Computed values

Q: What does PBEsol give for a sheet of NbMoS4 (+2% in-plane uniaxial strain perpendicular to the shortest lattice vector)?
A: The length of lattice vector a is 3.218 Å, the b lattice parameter is 5.721 Å, the ⟨d_NN⟩ is 2.414 Å, the out-of-plane distance between the outermost atoms is 3.099 Å, the shortest Mo–X distance (X in the first shell) is 2.406 Å and the longest Mo bond length in the first coordination shell is 2.415 Å.

Q: What does PBE give for Zr3Ge3N8 (space group Imm2) (under uniaxial strain of +1% in the [001] direction)?
A: The length of lattice vector a is 5.999 Å, the b lattice parameter is 6.296 Å, the c-axis length is 9.315 Å, the density ρ is 5.698 g cm⁻³, the ⟨d_NN⟩ is 1.985 Å and the shortest Zr–X distance (X in the first shell) is 2.052 Å.

Task: estimate the PBE result for Fe5Co2PdNi2 (space group P4/mmm) (under uniaxial strain of -0.75% in the [001] direction).
Answer: length of lattice vector a 2.984 Å, c-axis length 13.45 Å, density ρ 8.608 g cm⁻³, ⟨d_NN⟩ 2.479 Å, shortest Ni–X distance (X in the first shell) 2.464 Å and longest Ni bond length in the first coordination shell 2.612 Å

Task: estimate the PBE result for ZnAl6SiN8 (space group Pm) (+1.5% equibiaxial strain in (010)).
Answer: length of lattice vector a 5.099 Å, b lattice parameter 6.241 Å, c-axis length 5.466 Å, density ρ 3.507 g cm⁻³, ⟨d_NN⟩ 1.856 Å and shortest Zn–X distance (X in the first shell) 2.055 Å

Q: What does PBE give for NbTiO4 (space group Cmmm)?
A: The length of lattice vector a is 6.683 Å, the b lattice parameter is 6.822 Å, the c-axis length is 2.987 Å, the density ρ is 4.994 g cm⁻³ and the ⟨d_NN⟩ is 2.005 Å.

Experimentally, Ag3BO3 (R32) has a = 9.873, c = 3.381 Å (single crystal, X-ray diffraction).
Task: estimate the r²SCAN result for Ag3BO3 (space group R32).
Answer: length of lattice vector a 10.08 Å, c-axis length 3.181 Å, density ρ 6.803 g cm⁻³, ⟨d_NN⟩ 1.718 Å, shortest B–X distance (X in the first shell) 1.375 Å and longest B bond length in the first coordination shell 1.375 Å

Task: estimate the PBEsol result for Ga3AsSb2 (space group Imm2) (+0.8% equibiaxial strain in (001)).
Answer: length of lattice vector a 4.265 Å, b lattice parameter 12.77 Å, c-axis length 5.914 Å, density ρ 5.439 g cm⁻³, ⟨d_NN⟩ 2.536 Å and shortest As–X distance (X in the first shell) 2.475 Å

Q: What does r²SCAN give for LaScB2O6 (space group R-3) (-0.75% uniaxial strain along [11-20])?
A: The length of lattice vector a is 4.984 Å, the c-axis length is 16.57 Å, the density ρ is 4.234 g cm⁻³, the ⟨d_NN⟩ is 1.559 Å, the shortest Sc–X distance (X in the first shell) is 2.107 Å and the longest Sc bond length in the first coordination shell is 2.116 Å.

As measured, unstrained CuInSe2 (chalcopyrite, I-42d) has a density of 5.77 g/cm³.
Q: What does PBE give for CuAu-ordered CuInSe2 (under uniaxial strain of +3% in the [001] direction)?
A: The length of lattice vector a is 4.129 Å, the c-axis length is 6.009 Å, the density ρ is 5.452 g cm⁻³, the ⟨d_NN⟩ is 2.505 Å, the shortest Cu–X distance (X in the first shell) is 2.453 Å and the longest Cu bond length in the first coordination shell is 2.453 Å.

Q: What does PBEsol give for Be3ZnO3Se (space group Pm)?
A: The length of lattice vector a is 5.156 Å, the b lattice parameter is 3.133 Å, the c-axis length is 5.395 Å, the density ρ is 4.196 g cm⁻³, the ⟨d_NN⟩ is 1.731 Å and the interaxial angle β in the conventional cell is 94.91 °.

Task: estimate the PBE result for Li2Ba2PAs (space group Pmm2).
Answer: length of lattice vector a 4.489 Å, b lattice parameter 4.575 Å, c-axis length 7.774 Å, density ρ 4.103 g cm⁻³ and ⟨d_NN⟩ 2.850 Å

Task: estimate the PBE+D3(BJ) result for AlBiO3 (space group R-3) (+2.4% biaxial strain in the (0001) plane).
Answer: length of lattice vector a 5.156 Å, ⟨d_NN⟩ 1.971 Å, shortest Bi–X distance (X in the first shell) 2.126 Å and longest Bi bond length in the first coordination shell 2.126 Å

Task: estimate the LDA result for CsPbBr2Cl (space group P4/mmm).
Answer: length of lattice vector a 5.793 Å, c-axis length 5.511 Å, density ρ 4.807 g cm⁻³, ⟨d_NN⟩ 3.060 Å, shortest Cs–X distance (X in the first shell) 3.998 Å and longest Cs bond length in the first coordination shell 4.096 Å

Q: What does PBEsol give for Sc6InN7 (space group R-3m) (+3% equibiaxial strain in (0001))?
A: The length of lattice vector a is 3.284 Å, the c-axis length is 53.56 Å, the density ρ is 4.807 g cm⁻³, the ⟨d_NN⟩ is 2.277 Å, the shortest N–X distance (X in the first shell) is 2.253 Å and the longest N bond length in the first coordination shell is 2.331 Å.

Task: estimate the PBE result for a sheet of HfSnTe2Se2.
Answer: length of lattice vector a 3.869 Å, b lattice parameter 7.021 Å, ⟨d_NN⟩ 2.759 Å and out-of-plane distance between the outermost atoms 3.425 Å

Task: estimate the PBEsol result for Ge3Si11 (space group R3m) (under uniaxial strain of +0.5% in the [0001] direction).
Answer: length of lattice vector a 3.872 Å, c-axis length 66.70 Å, density ρ 3.030 g cm⁻³, ⟨d_NN⟩ 2.367 Å, shortest Ge–X distance (X in the first shell) 2.381 Å and longest Ge bond length in the first coordination shell 2.453 Å